MgTa2O6 (C2/m) | PBEsol | k at 193 nm 1.507
cubic Ti3Si (Fm-3m) | r2SCAN | formation energy -0.37 eV per atom